amorphous InGaZnO4 (cooled at 270 K/ps), Zn atom (bonded to 4 O at 1.87 to 2.03 Å), defect-free, quenched sample 1; HSE06 on r2SCAN geometries (remark: such values missed their lab check; a learned potential made the glass); QCC C_Q for Zn-67: 22.4 MHz